Formula  Space group  Case  Functional  Electron affinity [eV]
Ca2VO4  -  (010) film, about 14 Å thick (on the ordered crystal's own axes), with Sr for the outermost Ca  HSE12s  0.9
(11-20) Cd2Zn2S3Se surface  R3m  4.0 Å film  LDA  3.6
Sr2YSbO6  P21/c  (010) surface, 11.7 Å film  rev-vdW-DF2  3.6
ScOBr  Pmmn  sheet, 3 layers  HSE06+D3(BJ)  3.3